{"compound": "α-cristobalite SiO2(101) surface with 4.9 single silanol groups per nm²", "system": "band of the Si-O stretch of O bonded to Hf and Si (one mode per cell) at the reacting site after the step Hf-O-H* + InMe3 → Hf-O-InMe2* + CH4 (earlier: HfCl4 binds at O-H and loses Cl as HCl, then H2O replaces the grafted group's Cl with OH, releasing HCl (three times)), cell area 1.6 nm²", "method": "PBEsol", "remark": "not checked against measurements; noisy force constants; the product may have lower forms; rough, from few k-points", "integrated IR absorption intensity per cell, summed over both in-plane polarisations [km/mol]": 110}